Computed values

| Compound | Space group | System | lab value | Functional | Remark | Result |
|---|---|---|---|---|---|---|
| monoclinic AgSbSeO2F6 | No. 14 | - | - | G₀W₀@r2SCAN | - | computed minimum direct gap minus fundamental gap from G0W0, excluding exciton binding 0.00 eV |
| hexagonal AgCuAl2O4(10-10) slab | No. 187 | - | - | DFT-r2SCAN | - | surface energy σ 1.09 J/m² |
| orthorhombic Y2Te5 | No. 63 | - | - | DFT-PBEsol | - | modulus of rigidity 24 GPa; Young's modulus 62 GPa |
| monoclinic Ag8Rh7AsS16 | No. 8 | - | - | r2SCANh | - | net spin moment 0.00 μ_B/atom |
| SrAl2O4 | P21 | interstitial Ag | - | DFT-r2SCAN | - | binding energy of an extra silver atom to the host lattice -3.41 eV; relaxation volume Ω_rel of an interstitial silver atom 11.4 Å^3; total magnetic moment of the cell with one extra Ag atom relative to the pristine cell 1 μ_B |
| orthorhombic Nb3SiTe6 | No. 62 | - | density = 6.991 g/cm³ (orthorhombic, single crystal, calculated from X-ray cell) | r2SCAN+D4 | - | crystallographic density D_x 6.74 g/cm3; E_compound − E_competing phases -2 meV atom⁻¹; DOS(E_F) 0.35 per eV per atom |
| hexagonal Sc4TaN5(10-12) slab | No. 194 | - | - | r2SCAN+rVV10 | - | surface energy σ 2.75 J/m² |
| ZnAl2S4 | I-4 | - | - | DFT-r2SCAN | - | vertical energy gap from the conduction band edge to the next band up 0.10 eV; minimum splitting between the top two valence bands near the VBM 0.00 eV; minimum eigenvalue of the hole effective-mass tensor 1.88 m_e; maximum eigenvalue of the hole effective-mass tensor 2.11 m_e; splitting between the spin-up and spin-down valence band maxima 0.00 eV; splitting between the top two valence bands at the VBM 0.31 eV |
| triclinic Y12Sn5S28 | No. 1 | - | - | DFT-HSE06 | - | computed energy band gap 2.48 eV |
| Al3BC | P63cm | - | - | HSEsol | - | atomic volume 11.9 Å^3/atom |
| AgCuZnGeTe4 | I-4 | (102) surface | - | DFT-r2SCAN | - | surface energy σ 0.33 J/m² |
| tetragonal TlCu4Se3(102) slab | No. 123 | - | - | DFT-PBEsol | - | surface energy σ 0.27 J/m² |
| tetragonal CaCu2Sn2(110) slab | No. 129 | - | - | DFT-r2SCAN | - | work function Φ 4.12 eV |
| monoclinic SrSn2Br6(201) slab | No. 12 | atoms: as cut | - | r2SCAN+rVV10 | - | ionisation potential from a semi-local functional 7.15 eV; semilocal electron affinity χ = E_vac − E_C 4.15 eV |
| monoclinic Li2Mn4N3(100) slab | No. 14 | - | - | DFT-r2SCAN | - | r2SCAN-calculated energy of nondissociative adsorption of H2O -0.98 eV |
| monoclinic CaMn3(P2O7)2 | No. 14 | - | - | DFT-HSE06 | - | computed energy band gap 5.23 eV |
| triclinic OsMo7Se16 | No. 1 | - | - | r2SCAN+rVV10 | - | net spin moment 0.00 μ_B/atom |
| La15Mo8SbO48 | Cm | - | - | HSEsol | - | formation energy from the elements -2.89 eV atom⁻¹ |
| rhombohedral TiNb2C2 | No. 166 | - | - | r2SCAN+rVV10 | - | modulus of rigidity 143 GPa; Young's modulus 358 GPa |
| SrBiO3 | P21/c | neutral Bi vacancy, Bi-rich | - | DFT-r2SCAN | - | E_form 3.98 eV |
| rhombohedral Co3Ga2 | No. 166 | - | - | DFT-r2SCAN | - | computed energy band gap 0.00 eV |
| Be8Sn7SiAs16 | I-4 | (100) surface | - | DFT-r2SCAN | perhaps lowered by a distortion | surface energy σ 0.88 J/m² |
| cubic pyrochlore Y2Ge2O7 | - | - | - | DFT-r2SCAN | - | formation energy from the elements -2.85 eV atom⁻¹ |
| Nb3NiSi3 | C2/m | (10-1) surface, no spin | - | DFT-r2SCAN | - | work function Φ 4.14 eV |